Calculated properties

[GFN1-xTB (tight binding)] ordered W0.5Mo0.5Se2 (Pmmn), (010) biaxial strain, ε = +0.5%: V/N = 19.5 Å3/atom
[PET-OMAD-S (machine-learned potential)] beryllium cadmium zinc selenide BeCd3Zn3Se7 (R3m): V/N = 24.0 Å3/atom
[rigid-ion Morse (force field)] MgCoO2 (P3m1) (remark: not the ground state): V/N = 12.0 Å3/atom
[DFT (LDA)] yttrium scandium tantalum oxide YScTa2O8 (C2): V/N = 11.2 Å3/atom